First-principles data

TaVAu10 (Imm2) by PBEsol (remark: not the ground state) → energy of mixing from TaAu5 and VAu5 in the P-62m structure 2.527 meV/atom, Poisson's ratio (Hill average) 0.373, longitudinal speed of sound in a polycrystal 3.660 km/s, transverse speed of sound in a polycrystal 1.649 km/s, elastic Debye temperature 216.5 K